Formula	Symmetry	Functional	Remark	Result
SnS, doped with 10^18.6 cm⁻³ Na, grown at 360 °C with anion share 1	-	VASP (PBEsol with hybrid band edges)	an upper limit	log₁₀(compensating charge density/cm⁻³) 12
tetragonal dichromium boride	-	GGA-PBE	-	net magnetic moment μ 0.0 Bohr magnetons per atom
SiO2: α-quartz with 1 Al, 1 N and 1 H added, and 2 O and 1 Si removed, in charge state +2, structure 1a3731	-	our DFT code (PBEsol)	-	total energy change from the initial state -0.18 eV
K2NiF4-type FeO$_{4}$Sr$_{2}$	-	r²SCAN+U	-	cell volume per atom 13 Å^3/atom
GdHI	P$\bar{6}$m2	r²SCAN	-	net magnetic moment μ 2.6 Bohr magnetons per atom
Sr2(CN2)Cl2	C2/m	r²SCAN	-	ΔE$_{f}$ -1.8 eV/atom
TmNi4Zn	F-43m	r²SCAN	4f moments left out	net magnetic moment μ 0.0 Bohr magnetons per atom
Ba in GaN	-	VASP (HSE06 on PBE+U geometries)	-	trap level above the valence band edge 1.312 eV; energy barrier for hole capture 0.401 eV; log₁₀ of the hole capture coefficient C$_{p}$ -10.2 cm³/s; radiative electron capture coefficient 0.0751 10⁻¹³ cm³/s